Calculated properties

At the DFT-PBE level, Si4Ge3C (P-43m, cubic) shows a density of states within about 0.4 eV of the Fermi level of 0.079 states/eV per atom.